First-principles data

Ta4NbW11 (P-4m2), neutral W vacancy (site 1 of 7), 32-atom cell / PBEsol+DMFT / largest persistent d-electron local moment in the paramagnet: 0.000 μ_B / largest instantaneous d-electron local moment: 1.710 μ_B